First-principles data

DD-PBE0 run on an O vacancy in amorphous InGaZnO4 (cooled at 270 K/ps), mean over sites (remark: a learned potential made the glass; not checked against measurements; in r2SCAN it would probably ionise first at most sites; a larger cell would probably lower r2SCAN's barrier at most sites) finished: lowest single-hop barrier (charge 0, the vacancy moves) = 1.65 eV